Simulation summary

MnPd6Bi (Fm-3m) was studied in r2SCAN, where its mass density equals 11.62 g cm⁻³ and its E_coh equals 4.06 eV per atom.